formula, symmetry, system, functional, remark, formation energy [eV]
InGa6AlSb8, P1, "neutral Sb vacancy (site 3 of 8), 32-atom cell, from the pure elements", TM, doubtful: it includes the strain energy of another functional's geometry, 2.69